Simulation summary

At the r²SCAN level, interstitial C solute at the 48.9° asymmetric Σ51 GB, (1 -4 0)/(-10 -2 7), in bcc Mo (rank 24 among 123 sites, lowest MLIP energy first, solute density 0.81 nm⁻²) shows a shortest C-Mo distance of 2.05 Å, a Bader charge of the C solute of -1.50 e and a Voronoi volume of the C solute of 10.3 Å³.